interstitial C near the interfaces of SiO$_2$ on 4H-SiC(0001) and (000-1), 1.0 Å into the amorphous SiO2 from interface 1, the Si face, (0001), of 4H-SiC against SiO2, bonded to 1 H + 1 O + 1 Si at charge +2, bonded to 1 O + 3 Si at charge -2
functional: HISS
remark: one site in one model; shallow levels aren't counted; the defect moves or rebonds away from this site
stable charge state in the p-type limit (E$_F$ at the top of the 4H-SiC valence band): 2 e
q(E$_F$ = E$_C$), 4H-SiC: 0.00 e

near-interface O vacancy in Al$_2$O$_3$/4H-SiC(0001), 1.8 Å into the amorphous Al2O3 from interface 2, the C face, (000-1), of 4H-SiC against Al2O3, at a site bonded to 3 Al
functional: TASK
remark: one site in one model; shallow levels aren't counted; includes a wider rearrangement of the stack; a lower structure may be missing
stable charge state in the p-type limit (E$_F$ at the top of the 4H-SiC valence band): 2 e
q(E$_F$ = E$_C$), 4H-SiC: -2 e